harmonic transition-state theory on r²SCAN+rVV10//rev-vdW-DF2 run on the reaction Ru(cyclo[CH2CHCHCHCHCH])(PhEt)* → Ru(PhEt)* + cyclo[CH2CHCHCHCHCH]* on Ru(0001), PhEt: ethylbenzene (remark: the same calculation in rev-vdW-DF2 missed its lab check on barriers; the saddle has no imaginary mode on a rigid slab; the barrier may be far too high, as the path may not begin at the reactant's lowest pose; DFT didn't follow the whole path) finished: log10 of the forward rate constant in s⁻¹ (200 °C) = 0.2, log10 of the forward rate constant in s⁻¹ (300 °C) = 2.4, log10 of the forward rate constant in s⁻¹ (400 °C) = 4.0, log10 of the backward rate constant in s⁻¹ (300 °C, per site at unit coverages) = -4.0